Simulation summary

Task: estimate the HSE06 result for the (100) surface of β-plumbic oxide (d_slab = 10.0 Å).
Answer: electron affinity (EA) 7.39 eV

Q: What does HSE06 give for AgBiSF2 (space group Cmcm)?
A: The computed width of the largest electronic gap close to EF is 3.261 eV and the computed energy gap between occupied and unoccupied states is 3.261 eV.

Q: What does HSE06 give for the (11-20) surface of rhombohedral Mg4Ag3Sn (space group R-3m, no. 166) (d_slab = 7.1 Å)?
A: The computed band-gap energy is 0.00 eV.

Task: estimate the PBEsol result for monoclinic HfSnO4 (space group P2/c, no. 13).
Answer: formation energy -2.62 eV/atom

Q: What does rev-vdW-DF2 give for a neutral C interstitial in NbW3Mo2C3 (space group P3m1) (36-atom cell)?
A: The electronic DOS in a window of about ±0.4 eV centered on the Fermi energy is 0.462 states/eV per atom.

Task: estimate the HSE06 result for the point defect Cu(i)^0 in monoclinic In3GaAl2P6 (space group Cm, no. 8) (36-atom host supercell).
Answer: computed width of the largest electronic gap close to EF 1.641 eV and computed energy gap between occupied and unoccupied states 0.000 eV

Task: estimate the HSE06 result for tetragonal Ti3Au5 (space group P4/mmm, no. 123) (remark: doubtful: it includes the strain energy of another functional's geometry).
Answer: formation energy -0.43 eV/atom

Task: estimate the PBEsol result for vanadium substituting for W (5-fold site) in triclinic silver pyrotungstate (space group P-1, no. 2) (1/8 substitution).
Answer: substitutional energy 0.50 eV

Q: What does HSE06 give for the point defect Ge(Pt) in L12 Pt3In (1/24 substitution)?
A: The electronic DOS in a window of about ±0.4 eV centered on the Fermi energy is 0.390 states/eV per atom.

Q: What does r²SCAN give for the point defect V(Co)^0 in monoclinic CoAgCu (space group C2/m, no. 12) (36-atom host supercell)?
A: The electronic DOS in a window of about ±0.4 eV centered on the Fermi energy is 0.508 states/eV per atom, the spin polarization P close to the Fermi level is -45.32 %, the net spin magnetization integrated over the cell is 21.02 μ_B and the largest single-site spin moment (m_max) is 2.031 μ_B.

Q: What does HSE06 give for monoclinic CdGaBiTe (space group Cm, no. 8)?
A: The computed band-gap energy is 0.00 eV.

Task: estimate the HSE06 result for the (100) surface of orthorhombic ordered ZnS0.2Te0.8 (space group Imm2, no. 44) (d_slab = 8.4 Å).
Answer: surface energy γ 0.26 J m-2

Task: estimate the r²SCAN result for the (001) surface of orthorhombic CaMgS2 (space group Cmcm, no. 63) (d_slab = 10.9 Å).
Answer: IP 5.37 eV

Task: estimate the MACE-MPA-0 (machine-learned potential) result for Ti8Nb2C7N (space group Cc) (far pair).
Answer: pair interaction energy E_int (negative values indicate attraction) -0.025 eV

Q: What does r2SCAN+SOC give for the point defect V(Pt)^0 (site 1 of 4) in tetragonal TiPt9Pd2 (space group P4/mmm, no. 123) (pure-element reservoirs, 24-atom supercell) (remark: doubtful: it includes the strain energy of another functional's geometry)?
A: The defect formation enthalpy ΔHf is 1.54 eV.

Q: What does rVV10 give for Hf3SnSe6Te2 (space group Cm)?
A: The formation energy is -0.90 eV/atom.

Q: What does r²SCAN give for the (100) surface of tetragonal BaPtPdIn2 (space group P4/nmm, no. 129) (d_slab = 7.1 Å) (remark: doubtful: the cells may differ in a second way, such as a distortion that only some of them made, so their differences needn't come from the stated change)?
A: The electronic DOS in a window of about ±0.2 eV centered on the Fermi energy is 0.420 states/eV per atom.

Task: estimate the r²SCAN result for Cd4HgSeTe4 (space group Cm).
Answer: lattice parameter a 7.939 Å, lattice parameter b 4.583 Å and lattice constant c 18.85 Å

Task: estimate the r2SCAN+D3(BJ) result for a sheet of monoclinic MgCd2Cl6 (space group C2/m, no. 12) (3L).
Answer: electron band mass 0.44 m0

Q: What does r²SCAN give for Au substituting for Cu in CoCu2Al4 (space group C2/m) (1 in 10)?
A: The lattice parameter a is 8.389 Å, the lattice parameter b is 2.785 Å, the lattice constant c is 8.033 Å, the average bond length at the dopant site (12 nearest neighbors) is 2.735 Å and the relative change in mean atomic volume is 1.339 %.

Q: What does PBEsol give for the point defect Cd(B) in rhombohedral Ba2MgB2O6 (space group R-3m, no. 166) (1/8 substitution)?
A: The net spin magnetization integrated over the cell is 1 μ_B and the largest single-site spin moment (m_max) is 0.189 μ_B.

Q: What does HISS give for the (100) surface of tetragonal ordered ZnS0.4Se0.2Te0.4 (space group I-4m2, no. 119) (d_slab = 8.1 Å)?
A: The computed band-gap energy is 2.69 eV.

Task: estimate the r²SCAN result for the (010) surface of orthorhombic lanthanum orthoniobate (space group Cmc21, no. 36) (d_slab = 14.6 Å).
Answer: electron affinity (EA) 3.19 eV

Task: estimate the LDA result for the (11-20) surface of BaSnO3 (space group R-3) (11.4 Å film) (remark: doubtful: it includes the strain energy of another functional's geometry).
Answer: surface energy γ 0.86 J m-2